DFT results

When holes in barium pentatitanate (BaTi₅O₁₁) (P2₁/c, #14) is calculated with r2SCAN with spin–orbit coupling, the S (600 K, doping 1e+18 cm⁻³) is 735 uV/K, the S (600 K, doping 1e+19 cm⁻³) is 537 uV/K, the S (600 K, doping 1e+20 cm⁻³) is 340 uV/K and the S (600 K, doping 1e+21 cm⁻³) is 150 uV/K.
When electrons in TlBSe₃ (Cc, #9) is calculated with r2SCAN with spin–orbit coupling (remark: The undoped crystal's own electrons and holes change the coefficient by 10 μV/K or more up to 10¹⁸ per cm³ at 900 K, and the second set's often at heavier doping and lower temperature too. Those values hang on the gap, and on giving electrons and holes the same relaxation time. r2SCAN usually makes a gap too narrow. HSE06 gives these bands a gap of 1.56 eV), the S (600 K, doping 1e+18 cm⁻³) is -540 uV/K, the S (600 K, doping 1e+19 cm⁻³) is -345 uV/K, the S (600 K, doping 1e+20 cm⁻³) is -169 uV/K and the S (600 K, doping 1e+21 cm⁻³) is -61 uV/K.
We ran r2SCAN with spin–orbit coupling on electrons in ordered W₀.₂₅Mo₀.₇₅Se₂ (P-6m2, #187) (remark: The undoped crystal's own electrons and holes change the coefficient by 10 μV/K or more up to 10¹⁸ per cm³ at 900 K, and the second set's often at heavier doping and lower temperature too. Those values hang on the gap, and on giving electrons and holes the same relaxation time. r2SCAN usually makes a gap too narrow) and found that its S (600 K, doping 1e+18 cm⁻³) is -686 uV/K, its S (600 K, doping 1e+19 cm⁻³) is -489 uV/K, its S (600 K, doping 1e+20 cm⁻³) is -296 uV/K and its S (600 K, doping 1e+21 cm⁻³) is -134 uV/K.
We ran r2SCAN with spin–orbit coupling on holes in monoclinic LaTaO4 (P21/c) and found that its S (600 K, doping 1e+18 cm⁻³) is 808 uV/K, its S (600 K, doping 1e+19 cm⁻³) is 610 uV/K, its S (600 K, doping 1e+20 cm⁻³) is 412 uV/K and its S (600 K, doping 1e+21 cm⁻³) is 223 uV/K.
When holes in GaNbF₆ (R-3, #148) is calculated with r2SCAN with spin–orbit coupling, the S (600 K, doping 1e+18 cm⁻³) is 756 uV/K, the S (600 K, doping 1e+19 cm⁻³) is 557 uV/K, the S (600 K, doping 1e+20 cm⁻³) is 360 uV/K and the S (600 K, doping 1e+21 cm⁻³) is 171 uV/K.
When electrons in BeSiAsP (Cc, #9) is calculated with r2SCAN with spin–orbit coupling, the S (600 K, doping 1e+18 cm⁻³) is -590 uV/K, the S (600 K, doping 1e+19 cm⁻³) is -392 uV/K, the S (600 K, doping 1e+20 cm⁻³) is -203 uV/K and the S (600 K, doping 1e+21 cm⁻³) is -71 uV/K.
We ran HSE06 with spin–orbit coupling on holes in Zn₃Mo₂O₉ (P2₁/m, #11) and found that its S (600 K, doping 1e+18 cm⁻³) is 696 uV/K, its S (600 K, doping 1e+19 cm⁻³) is 498 uV/K, its S (600 K, doping 1e+20 cm⁻³) is 301 uV/K and its S (600 K, doping 1e+21 cm⁻³) is 113 uV/K.
When holes in yttrium oxyorthogermanate (Y₂GeO₅) (Pnma, #62) is calculated with r2SCAN with spin–orbit coupling, the S (600 K, doping 1e+18 cm⁻³) is 800 uV/K, the S (600 K, doping 1e+19 cm⁻³) is 602 uV/K, the S (600 K, doping 1e+20 cm⁻³) is 403 uV/K and the S (600 K, doping 1e+21 cm⁻³) is 200 uV/K.
When electrons in Sr₂SnBiP (P2₁/m, #11) is calculated with HSE06 with spin–orbit coupling, the S (600 K, doping 1e+18 cm⁻³) is -353 uV/K, the S (600 K, doping 1e+19 cm⁻³) is -205 uV/K and the S (600 K, doping 1e+20 cm⁻³) is -77 uV/K.
When holes in Sr₃Pt₂O₆ (C2/c, #15) is calculated with HSE06 with spin–orbit coupling (remark: The holes are so heavy that they may hop rather than move in bands, which the calculation assumes), the S (600 K, doping 1e+18 cm⁻³) is 777 uV/K, the S (600 K, doping 1e+19 cm⁻³) is 579 uV/K, the S (600 K, doping 1e+20 cm⁻³) is 380 uV/K and the S (600 K, doping 1e+21 cm⁻³) is 184 uV/K.
We ran r2SCAN with spin–orbit coupling on electrons in Ag2ZrTeO6 (R-3) and found that its S (600 K, doping 1e+18 cm⁻³) is -528 uV/K, its S (600 K, doping 1e+19 cm⁻³) is -338 uV/K, its S (600 K, doping 1e+20 cm⁻³) is -190 uV/K and its S (600 K, doping 1e+21 cm⁻³) is -75 uV/K.
When holes in aluminum niobate (AlNbO₄) (Pbcn, #60) is calculated with HSE06 with spin–orbit coupling, the S (600 K, doping 1e+18 cm⁻³) is 738 uV/K, the S (600 K, doping 1e+19 cm⁻³) is 540 uV/K, the S (600 K, doping 1e+20 cm⁻³) is 344 uV/K and the S (600 K, doping 1e+21 cm⁻³) is 165 uV/K.
We ran HSE06 with spin–orbit coupling on electrons in cadmium cyanamide (CdCN₂) (R-3m, #166) and found that its S (600 K, doping 1e+18 cm⁻³) is -649 uV/K, its S (600 K, doping 1e+19 cm⁻³) is -451 uV/K, its S (600 K, doping 1e+20 cm⁻³) is -259 uV/K and its S (600 K, doping 1e+21 cm⁻³) is -99 uV/K.
When holes in TmBi₂O₄Cl (P4/mmm, #123) is calculated with HSE, the S (600 K, doping 1e+18 cm⁻³) is 663 uV/K, the S (600 K, doping 1e+19 cm⁻³) is 465 uV/K, the S (600 K, doping 1e+20 cm⁻³) is 273 uV/K and the S (600 K, doping 1e+21 cm⁻³) is 123 uV/K.
We ran HSE06 with spin–orbit coupling on holes in Pd3P2S8 (P-3m1) and found that its S (600 K, doping 1e+18 cm⁻³) is 683 uV/K, its S (600 K, doping 1e+19 cm⁻³) is 485 uV/K, its S (600 K, doping 1e+20 cm⁻³) is 293 uV/K and its S (600 K, doping 1e+21 cm⁻³) is 128 uV/K.
We ran r2SCAN with spin–orbit coupling on holes in KAgSe (P4/nmm, #129) (remark: The undoped crystal's own electrons and holes change the coefficient by 10 μV/K or more up to 10¹⁸ per cm³ at 900 K, and the second set's often at heavier doping and lower temperature too. Those values hang on the gap, and on giving electrons and holes the same relaxation time. r2SCAN usually makes a gap too narrow. HSE06 gives these bands a gap of 1.34 eV) and found that its S (600 K, doping 1e+18 cm⁻³) is 655 uV/K, its S (600 K, doping 1e+19 cm⁻³) is 458 uV/K, its S (600 K, doping 1e+20 cm⁻³) is 267 uV/K and its S (600 K, doping 1e+21 cm⁻³) is 110 uV/K.
We ran r2SCAN with spin–orbit coupling on holes in Cu₂AuSbS₄ (I-42m, #121) (remark: The undoped crystal's own electrons and holes change the coefficient by 10 μV/K or more up to 10²⁰ per cm³ at 300 K, up to 10²⁰ at 600 K and up to 10²¹ at 900 K, and the second set's often at heavier doping and lower temperature too. Those values hang on the overlap, and on giving electrons and holes the same relaxation time. r2SCAN can close a real gap. HSE06 gives these bands a gap of 0.34 eV) and found that its S (600 K, doping 1e+18 cm⁻³) is 8 uV/K, its S (600 K, doping 1e+19 cm⁻³) is 15 uV/K, its S (600 K, doping 1e+20 cm⁻³) is 74 uV/K and its S (600 K, doping 1e+21 cm⁻³) is 112 uV/K.
We ran HSE06 with spin–orbit coupling on electrons in Ba₂NiPtO₆ (P-3m1, #164) and found that its S (600 K, doping 1e+18 cm⁻³) is -749 uV/K, its S (600 K, doping 1e+19 cm⁻³) is -551 uV/K, its S (600 K, doping 1e+20 cm⁻³) is -353 uV/K and its S (600 K, doping 1e+21 cm⁻³) is -161 uV/K.
We ran r2SCAN with spin–orbit coupling on electrons in CsCl-type strontium oxide and found that its S (600 K, doping 1e+18 cm⁻³) is -600 uV/K, its S (600 K, doping 1e+19 cm⁻³) is -402 uV/K, its S (600 K, doping 1e+20 cm⁻³) is -211 uV/K and its S (600 K, doping 1e+21 cm⁻³) is -68 uV/K.
When holes in CaLu2O4 (Pnma) is calculated with r2SCAN with spin–orbit coupling, the S (600 K, doping 1e+18 cm⁻³) is 752 uV/K, the S (600 K, doping 1e+19 cm⁻³) is 554 uV/K, the S (600 K, doping 1e+20 cm⁻³) is 358 uV/K and the S (600 K, doping 1e+21 cm⁻³) is 175 uV/K.
We ran r2SCAN with spin–orbit coupling on holes in La₃YS₆ (R-3, #148) and found that its S (600 K, doping 1e+18 cm⁻³) is 731 uV/K, its S (600 K, doping 1e+19 cm⁻³) is 533 uV/K, its S (600 K, doping 1e+20 cm⁻³) is 337 uV/K and its S (600 K, doping 1e+21 cm⁻³) is 154 uV/K.
When holes in LiBeP (P4/nmm, #129) is calculated with r2SCAN with spin–orbit coupling, the S (600 K, doping 1e+18 cm⁻³) is 648 uV/K, the S (600 K, doping 1e+19 cm⁻³) is 450 uV/K, the S (600 K, doping 1e+20 cm⁻³) is 254 uV/K and the S (600 K, doping 1e+21 cm⁻³) is 88 uV/K.
We ran HSE06 with spin–orbit coupling on holes in Ag₂SnTeS₂ (Imm2, #44) and found that its S (600 K, doping 1e+18 cm⁻³) is 578 uV/K, its S (600 K, doping 1e+19 cm⁻³) is 382 uV/K, its S (600 K, doping 1e+20 cm⁻³) is 203 uV/K and its S (600 K, doping 1e+21 cm⁻³) is 82 uV/K.
When electrons in GaAl₂Sb₃ (Cc, #9) is calculated with r2SCAN with spin–orbit coupling (remark: The undoped crystal's own electrons and holes change the coefficient by 10 μV/K or more up to 10¹⁸ per cm³ at 900 K, and the second set's often at heavier doping and lower temperature too. Those values hang on the gap, and on giving electrons and holes the same relaxation time. r2SCAN usually makes a gap too narrow. HSE06 gives these bands a gap of 1.35 eV), the S (600 K, doping 1e+18 cm⁻³) is -641 uV/K, the S (600 K, doping 1e+19 cm⁻³) is -444 uV/K, the S (600 K, doping 1e+20 cm⁻³) is -250 uV/K and the S (600 K, doping 1e+21 cm⁻³) is -91 uV/K.
When electrons in BaTi(AsO4)2 (C2/m) is calculated with HSE06 with spin–orbit coupling, the S (600 K, doping 1e+18 cm⁻³) is -658 uV/K, the S (600 K, doping 1e+19 cm⁻³) is -460 uV/K, the S (600 K, doping 1e+20 cm⁻³) is -263 uV/K and the S (600 K, doping 1e+21 cm⁻³) is -83 uV/K.
When holes in ZnIn₂SeS₃ (P2/m, #10) is calculated with HSE06 with spin–orbit coupling, the S (600 K, doping 1e+18 cm⁻³) is 601 uV/K, the S (600 K, doping 1e+19 cm⁻³) is 404 uV/K, the S (600 K, doping 1e+20 cm⁻³) is 220 uV/K and the S (600 K, doping 1e+21 cm⁻³) is 98 uV/K.
When electrons in skutterudite IrP3 (Im-3) is calculated with HSE06 with spin–orbit coupling, the S (600 K, doping 1e+18 cm⁻³) is -711 uV/K, the S (600 K, doping 1e+19 cm⁻³) is -519 uV/K, the S (600 K, doping 1e+20 cm⁻³) is -322 uV/K and the S (600 K, doping 1e+21 cm⁻³) is -135 uV/K.
We ran HSE06 with spin–orbit coupling on electrons in BaBiBS₄ (C2/m, #12) and found that its S (600 K, doping 1e+18 cm⁻³) is -702 uV/K, its S (600 K, doping 1e+19 cm⁻³) is -503 uV/K, its S (600 K, doping 1e+20 cm⁻³) is -305 uV/K and its S (600 K, doping 1e+21 cm⁻³) is -116 uV/K.
We ran HSE06 with spin–orbit coupling on holes in Ag₂HgGeTe₂S₂ (C2, #5) and found that its S (600 K, doping 1e+18 cm⁻³) is 582 uV/K, its S (600 K, doping 1e+19 cm⁻³) is 390 uV/K, its S (600 K, doping 1e+20 cm⁻³) is 230 uV/K and its S (600 K, doping 1e+21 cm⁻³) is 111 uV/K.
When electrons in indium(I) sulfide (In₂S) (P31m, #157) is calculated with r2SCAN with spin–orbit coupling (remark: The undoped crystal's own electrons and holes change the coefficient by 10 μV/K or more up to 10²⁰ per cm³ at 300 K, up to 10²⁰ at 600 K and up to 10²¹ at 900 K, and the second set's often at heavier doping and lower temperature too. Those values, of which some even have their sign reversed, hang on the overlap, and on giving electrons and holes the same relaxation time. r2SCAN can close a real gap. HSE06 gives these bands no gap), the S (600 K, doping 1e+18 cm⁻³) is 54 uV/K, the S (600 K, doping 1e+19 cm⁻³) is 53 uV/K, the S (600 K, doping 1e+20 cm⁻³) is 39 uV/K and the S (600 K, doping 1e+21 cm⁻³) is -69 uV/K.
When electrons in Ag₂BeSnS₄ (I-4, #82) is calculated with r2SCAN with spin–orbit coupling, the S (600 K, doping 1e+18 cm⁻³) is -394 uV/K, the S (600 K, doping 1e+19 cm⁻³) is -206 uV/K and the S (600 K, doping 1e+20 cm⁻³) is -73 uV/K.
We ran r2SCAN with spin–orbit coupling on holes in CsYMo₂O₈ (P2/c, #13) and found that its S (600 K, doping 1e+18 cm⁻³) is 799 uV/K, its S (600 K, doping 1e+19 cm⁻³) is 600 uV/K, its S (600 K, doping 1e+20 cm⁻³) is 402 uV/K and its S (600 K, doping 1e+21 cm⁻³) is 205 uV/K.